Calculated properties

PBEsol ΔSCF on r²SCAN+rVV10 geometries run on AlN(0001), with three F for every four top Al atoms, Cl atom (bonded to Al, and to Al of the surface) of intact adsorbed AlMe2Cl, coverage 1.00 per nm² (remark: not checked against measurements; the slab has an unscreened polarization field; at best metastable, as a reacted form is lower; a bond of the surface opens) finished: ΔBE Cl 2p3/2 vs. gaseous AlMe2Cl reference (Cl bonded to Al) = 0.80 eV
r²SCAN on HSE06 geometries run on monoclinic ZrO2 (space group P2_1/c), Cl substitutional on O complexed with interstitial O, charge -2, spin 1/2, on the O site with 3 Zr at a mean 2.09 Å, about C1 symmetry, nucleus: Zr with 7 O at 2.06 to 2.28 Å, 3.15 Å from the atom with the most spin finished: net unpaired spin inside the atomic Voronoi polyhedron = 0.153 electrons
TASK on r²SCAN geometries run on R3m-structured InGaZnO4 with 7.7×10²⁰ Br atoms per cubic centimeter in place of 1.56% of its O atoms, Ga and Zn in separate layers, periodic neutral dopants, site beside 1 Ga and 3 Zn, undoped r2SCAN lattice, no SOC (remark: the same calculation in HSE06 missed its lab check) finished: theoretical doping-induced change in the separation of the host-like conduction and valence band edges = 0.041 eV
r²SCAN on r²SCAN+rVV10 geometries run on bare MgO(100), C atom (bonded to O and 2 C) of intact adsorbed hexafluoroacetylacetone (enol), coverage 0.71 per nm² (remark: at best metastable, as a reacted form is lower; a bond of the surface opens; less sure, as electrons probably drifted into a level that the hole pulls down) finished: q_Bader(C) with the core hole (hole charge included) = -0.37 e, ΔN_Bader of the adsorbate (core-hole state minus ground state, overestimates charge transfer) = 0.21
a collision-limit estimate on ωB97M(2)//PBE0-D3(BJ) run on gas-phase reaction W(PF3)3 → W(PF3)2 + PF3 (remark: not checked against measurements) finished: upper bound on log10(k∞/s⁻¹) at 200 °C = -11.3, upper bound on log10(k∞/s⁻¹) at 300 °C = -5.7, upper bound on log10(k∞/s⁻¹) at 400 °C = -1.8
r²SCAN molecular dynamics run on reconstructed OH-terminated amorphous SiO2 after addition of HCl at 4.1 per nm², recoil ejection of SiCl2 from the surface, center-of-mass impulse on SiCl2 along the outward normal, with its Si atom 2.29 Å below the highest atom and 2 Si-O bonds to the substrate, cell area 1.45 nm², T = 0 K (remark: not checked against measurements; a weaker kick already tears the group apart; a learned potential made the glass; the threshold for a recoil of one of its atoms alone could be quite different) finished: threshold recoil energy at which the Si leaves as SiO = 23.9 eV
r²SCAN ΔSCF on r²SCAN+rVV10 geometries run on clean Si0.5Ge0.5(100)-p(2×2) with buckled dimers, C atom (bonded to 3 H and C; one of 2 alike) of intact adsorbed acetylacetone (enol), coverage = 0.82/nm2 (remark: one random arrangement of the alloy) finished: binding energy Eb of the carbon 1s level with respect to the vacuum level of the surface without adsorbates (calibrated to one measured line) = 289.63 eV
PBEsol on HSE06 geometries run on alpha-Al2O3 (space group R-3c), Y substitutional on Al complexed with interstitial O, charge +2, spin 1, about C1 symmetry, nucleus: O with 4 Al at 1.87 to 1.99 Å, 2.48 Å from the atom with the most spin finished: ¹⁷O Fermi contact term = -2.89 MHz, axial component of the ¹⁷O hyperfine tensor, (A∥ − A_iso)/2 = -7.68 MHz, electric quadrupole interaction constant eQV_zz/h of O-17 = 1.12 MHz, net unpaired spin inside the atomic Voronoi polyhedron = 0.094 electrons
HSE06 ΔSCF on r²SCAN+rVV10 geometries run on adsorbate-free hexagonal La2O3(0001), surface O atom (bonded to 4 La; 0.8 Å below the adsorbate-free surface's top heavy atom) beside intact adsorbed HfCl4, coverage = 0.83/nm2 (remark: its lab check passed, but had no case like this; a little less sure, as it converged slowly) finished: binding energy Eb of the oxygen 1s level with respect to the vacuum level of the surface without adsorbates (calibrated to one measured line) = 533.04 eV
CCSD(T)//ωB97X-D3(BJ) run on gas-phase ligand exchange between HfI4 and GeH4 to form HfHI3 and GeH3I (remark: not checked against measurements) finished: ΔH of reaction at 298 K = 122.3 kJ/mol
optB88-vdW//rev-vdW-DF2 run on N,N'-dimethylacetamidinate (Me-amd) dissociation Al(Me-amd)(CH3)* → Al(CH3)* + Me-amd* on Al/Ru-terminated RuAl(110), Me-amd: N,N'-dimethylacetamidinate (remark: this method puts whole depositions too far uphill) finished: energy of reaction with all species adsorbed separately = 0.01 eV
ωB97M-V//ωB97X-D3(BJ) run on gas-phase dissociative electron attachment e⁻ + MnCp(CO)(PH3) → MnCp(CO)⁻ + PH3 (remark: not checked against measurements; a ground state's spin is unsure; spin-contaminated) finished: thermochemical threshold at 0 K = 0.08 eV
RPBE//rev-vdW-DF2 run on dissociation of adsorbed TaBr5 into adsorbed TaBr4 and adsorbed Br on the Si-terminated (10-12) surface of TaSi2 precovered with 6.5 Br per nm², A = 1.53 nm² (remark: the clean surface was searched harder than the layer; only an estimate, as no saddle converged; it binds differently on the clean surface) finished: transition-state destabilisation relative to the clean surface, both energies referenced to the gas (positive = less stable) = 2.03 eV
r²SCAN on r²SCAN+rVV10 geometries run on bare (-111) surface of monoclinic HfO2, N atom (in C2H6N; bonded to 2 C, and to Hf of the surface; N-C 1.45 to 1.46 Å, N-surface Hf 2.14 Å) of the adsorbed product of the step Hf(NMe2)3* → Hf(NMe2)2* + NMe2* (earlier: Hf(NMe2)4 dissociates at its bond to NMe2), coverage = 0.76/nm2 (remark: the product may have lower forms) finished: net Bader charge of the nitrogen atom in the ground state = -1.25 e, q_Bader(N) with the core hole (hole charge included) = -1.19 e, ΔN_Bader of the adsorbate (core-hole state minus ground state, overestimates charge transfer) = 0.26
ωB97X-D3(BJ) run on the gas-phase protolysis SiH2Cl2 + HBr → SiH2BrCl + HCl finished: distance between the Si and Cl atoms of the reacting bond in the first reactant = 2.04 Å, Mayer bond order (MBO) of the reactive Si–Cl bond in the first reactant = 1.18, first reactant's Hirshfeld charge on silicon = 0.35 e, second reactant's reacting H–Br bond length = 1.42 Å, H–Br Mayer bond order in the second reactant (reacting bond) = 0.99
r²SCAN on HSE06 geometries run on 4H-SiC, Au substitutional on Si, 4H polytype, charge +1, spin 1, on the hexagonal site of Si, about Cs symmetry, nucleus: C with 3 Si at 1.86 Å and 1 Au at 2.14 Å, with the most spin (remark: the ground state is unsure; in a test radical the isotropic part was over 25% off the all-electron value) finished: isotropic ¹³C hyperfine coupling constant = 33.9 MHz, ¹³C anisotropic hyperfine parameter b (A∥ = a + 2b) = 17.0 MHz
r²SCAN+rVV10 run on w-ZnO with 4.17% Al and 2.08% compensating vacancies on the cation sublattice, unstressed, disorder represented by a single Zn45Al2O48 quasirandom cell finished: unit-cell volume per cation site = 23.22 Å3, axial ratio c/a = 1.610, average internal parameter u = 0.3803
r2SCAN run on amorphous InGaO_x (In/Ga = 3/1), O atom (bonded to 3 In; 2.56 Å from the defect) at interstitial H (charge +1; as a hydroxyl; nearest metals In at 2.7 Å, In at 2.7 Å, In at 2.8 Å, In at 2.9 Å and In at 3.0 Å) (remark: not checked against measurements; a learned potential made the glass; includes a lasting rearrangement of the glass; without the cell's charged background, about 0.2 eV higher per unit of positive charge; with the core hole its sign may differ) finished: initial-state O 1s core-level shift (CLS) from the mean O binding energy in the defect-free film = -0.62 eV, ΔEB(O 1s, initial state) with respect to the same site in the defect-free cell = -0.06 eV
r²SCAN+rVV10 run on SnS2(10-10) surface (space group P-3m1), 1T polytype, 15.9 Å slab relaxed in a 1×1 surface cell, cleaved between atomic planes 1.06 Å apart, S-terminated on both sides, Sn atom 1.36 Å below the topmost atom finished: z − z_bulk (z along the outward surface normal) = -0.04 Å, in-plane displacement from the bulk position = 0.29 Å, Bader charge = 1.60 e, d_min(Sn-S) = 2.455 Å
PBEsol on HSE06 geometries run on zinc-blende GaP (space group F-43m), Sn on P's site, charge 0, spin 1/2, about C1 symmetry, nucleus: P with 4 Ga at 2.35 to 2.37 Å, 3.84 Å from the atom with the most spin (remark: the isotropic part lacks core polarization; in a test radical the isotropic part was over 25% off the all-electron value) finished: isotropic component of the phosphorus-31 hyperfine tensor = 28.0 MHz, dipolar ³¹P hyperfine coupling T (A∥ = A_iso + 2T) = 16.5 MHz
r²SCAN+rVV10 run on β-Si3N4(0001) with 6.0 × 10¹⁴ OH/cm² and 6.0 × 10¹⁴ NH/cm², etch step (*N)2SiF2 + HF(g) + H2O(g) → (*N)SiF3 + *NH + H2O(g) (HF breaking the Si-N back bond, with H2O as the proton's relay; once the site has reacted with 1 HF; the site also has a dative bond to *NH2), in-plane cell area of 1.50 nm² (remark: not checked against measurements; other bonds change too; the surface is metastable, as it has a lower form) finished: ΔEr for the most favorable site identified (isolated reactants → isolated products) = -1.81 eV
harmonic transition-state theory on r²SCAN+rVV10//rev-vdW-DF2 run on SiH2I2* → SiH2I* + I* on the Si-terminated tetragonal WSi2(112) surface with 4.8 CH3/nm² preadsorbed, A = 1.24 nm² (remark: the same calculation in rev-vdW-DF2 missed its lab check on clean surfaces' barriers; the barrier may be too high, as the path starts above the reactants' lowest state; the surface itself rearranges; the layer rearranges into a higher form than its reference, and a lower one may exist) finished: log10 of the forward rate constant in s⁻¹ at 200 °C = -2.8, log10 of the forward rate constant in s⁻¹ at 300 °C = -0.2, log10 of the forward rate constant in s⁻¹ at 400 °C = 1.6, common logarithm of the reaction probability per surface collision from the gas phase at 300 °C, layer blocking not included = -14.3
r²SCAN+rVV10 run on wurtzite-structure Al0.67Sc0.33N containing 8.33 at.% calcium and 8.33 at.% hafnium relative to total cations, fully relaxed, one Al24Sc16Hf4Ca4N48 SQS, uniform switching through the layered hexagonal (P6_3/mmc) structure finished: V/N_cation at the transition state = 23.65 Å3, c/a ratio at the transition state = 1.254, theoretical Eg (at the transition state) = 1.5 eV
transition-state theory with Eckart tunneling on PBE0-D3(BJ)//ωB97X-D3(BJ) run on gas-phase silylation Ni(dmap)2 + Si2H6 → Ni(SiH3)(dmap) + SiH3OCH(CH2N(CH3)2)(CH3), dmap: 1-dimethylamino-2-propoxide (remark: not checked against measurements; part of the path wasn't followed, so the barrier may be higher; needs a change of spin, so may be far slower; another path, which needs no crossing of spins, may set the rate) finished: triplet-channel log₁₀[k∞(100 °C)/(cm³ molecule⁻¹ s⁻¹)] = -17.4, triplet-channel log₁₀[k∞(200 °C)/(cm³ molecule⁻¹ s⁻¹)] = -16.9, triplet-channel log₁₀[k∞(300 °C)/(cm³ molecule⁻¹ s⁻¹)] = -16.5, triplet-channel log₁₀[k∞(400 °C)/(cm³ molecule⁻¹ s⁻¹)] = -16.2
PBEsol run on Fe (space group Im-3m), shear plane (123), shear direction [11-1], remaining stresses zero finished: deformation energy (19.5% strain in shear) = 99.6 meV per atom, deformation energy (21% strain in shear) = 111.1 meV per atom, deformation energy (21.9% strain in shear) = 117.7 meV per atom, deformation energy (22.8% strain in shear) = 124.0 meV per atom, deformation energy (24.5% strain in shear) = 135.3 meV per atom
ωB97M-V/SMD//B3LYP-D4 run on first intermediate of Si-N bond cleavage by OH⁻ in the silicon nitride cluster model Si(OH)3-NHSiH3 in aqueous solution, 1 further explicit water, etchant at 1 mol/L, associative path; at this point: adduct finished: Wiberg index of the scissile Si–N bond to the leaving group = 0.70, net atomic charge of the silicon centre from intrinsic atomic orbitals = 1.83 e, partial charge on the leaving nitrogen from intrinsic atomic orbital analysis = -1.20 e
r²SCAN-D4/SMD//B3LYP-D4 run on Sn-O bond breaking by H3PO4(aq) in SnO2 modeled as a SnF3-OSn(OH)3 cluster, extra explicit waters: 3, etchant: 1 M, path: new group binds to the metal first (remark: this method missed its lab check; includes the metal's uptake of water; the metal may hold too few waters; forms with a further bridge, which can be much lower, were left out) finished: complexation free energy at 25 °C (reactant complex minus separated reactants) = -159.4 kJ/mol, G_rel of the intermediate after coordination of a new non-water ligand to the metal and before bond cleavage (25 °C, reference: separated reactants) = -196.1 kJ/mol, ΔG of the product complex vs. separated reactants (25 °C) = -165.9 kJ/mol
ωB97M-V//ωB97X-D3(BJ) run on gas-phase reaction Ru(C2H5)Cp(CO)2 + Si(CH3)(OSiH3)3 → Ru(CH3)Cp(CO)2 + Si(OSiH3)3(CH2CH3), second reactant: a molecular model of a methyl; surface modeled: a low-k organosilicate (remark: not checked against measurements) finished: ΔH of reaction at 298 K = 6.3 kJ/mol, Gibbs free energy of the products relative to the reactants at 100 °C and 1 bar = 2.3 kJ/mol, Gibbs free energy of the products relative to the reactants at 200 °C and 1 bar = 1.5 kJ/mol, Gibbs free energy of the products relative to the reactants at 300 °C and 1 bar = 0.8 kJ/mol, Gibbs free energy of the products relative to the reactants at 400 °C and 1 bar = 0.1 kJ/mol
optB88-vdW//rev-vdW-DF2 run on atomic I adsorbed on Rh(111) precovered with 1.9 (MeCp) per nm², 1.57 nm² cell (remark: the same calculation in rev-vdW-DF2 missed its lab check on clean surfaces; the clean surface's cell may differ in width) finished: weakening of adsorption relative to the clean surface (positive if weaker) = 0.00 eV
r²SCAN+rVV10 run on otherwise uncovered silicon (001) surface with 2×1 periodicity, reaction SbH2* → SbH* + H* (decomposition of an adsorbed fragment; the group's H moves to a surface Si atom that is three or more bonds from its site, and its Sb atom bonds to a surface Si atom that is bonded to its site) at the two atoms of one dimer (Si-SbH2 and Si-H), surface supercell of 2.36 nm² (remark: a bare dimer is flat rather than buckled in some state) finished: zero-point correction to ΔE_rxn = 0.04 eV
G0W0@ωB97X-D3(BJ)//ωB97X-D3(BJ) run on gaseous Ge2, name: digermanium (remark: not checked against measurements) finished: binding energy of occupied level 1 counted down from the HOMO, degenerate levels counted once = 7.5 eV, binding energy of occupied level 2 counted down from the HOMO, degenerate levels counted once = 8.0 eV, binding energy of occupied level 3 counted down from the HOMO, degenerate levels counted once = 8.3 eV, binding energy of occupied level 4 counted down from the HOMO, degenerate levels counted once = 12.5 eV, binding energy of occupied level 5 counted down from the HOMO, degenerate levels counted once = 13.4 eV, binding energy of occupied level 6 counted down from the HOMO, degenerate levels counted once = 16.3 eV
r2SCAN run on Ti diffusion along the coincidence interface of Ru(0001) with O-terminated α-quartz SiO2(0001), 13:4 coincidence cell, rotation angle 13.9°, SiO2 strained by -0.9% and -0.9% (remark: this method missed its lab check; an idealized interface; may depend on the cell's width; metastable, as the host can rebuild around the defect) finished: energy of the Ti interstitial/interstitialcy relative to the lowest-energy Ti configuration there = 0.00 eV